1. electron-induced heterolytic cleavage C2H2 → C2H⁻ + H⁺ in the gas phase, parent molecule: acetylene: PBE0-D3(BJ)//ωB97X-D3(BJ) (remark: not checked against measurements) thermochemical threshold energy at 0 K 16.34 eV
2. the gas-phase dissociative ionization e⁻ + InOBr → InBr + O⁺ + 2 e⁻: PBE0-D3(BJ)//ωB97X-D3(BJ) (remark: not checked against measurements) thermochemical threshold energy at 0 K 15.94 eV
3. the gas-phase ion-pair formation e⁻ + IrOCl4 → IrOCl3⁺ + Cl⁻ + e⁻: B2GP-PLYP-D3(BJ)//ωB97X-D3(BJ) (remark: not checked against measurements) thermochemical threshold energy at 0 K 7.86 eV
4. gas-phase dissociative ionization e⁻ + W(vinyl)F5 → WF5 + C2H3⁺ + 2 e⁻: r2SCAN-D4//ωB97X-D3(BJ) (remark: not checked against measurements) thermochemical threshold energy at 0 K 11.31 eV
5. gas-phase DEA process e⁻ + P(SiH3) → P + SiH3⁻: B2GP-PLYP-D3(BJ)//ωB97X-D3(BJ) (remark: not checked against measurements) thermochemical threshold energy at 0 K 1.35 eV
6. the gas-phase dissociative electron attachment e⁻ + CF3Cl → CF2Cl + F⁻: r2SCAN-D4//ωB97X-D3(BJ) (remark: not checked against measurements) thermochemical threshold energy at 0 K 1.80 eV
7. the gas-phase dissociative ionization e⁻ + NbOBr2 → NbBr2⁺ + O + 2 e⁻: ωB97M-V//ωB97X-D3(BJ) (remark: not checked against measurements) thermochemical threshold energy at 0 K 15.16 eV
8. gas-phase ion-pair formation e⁻ + Al(iBu) → Al⁺ + iBu⁻ + e⁻: B2GP-PLYP-D3(BJ)//ωB97X-D3(BJ) (remark: not checked against measurements) thermochemical threshold energy at 0 K 8.65 eV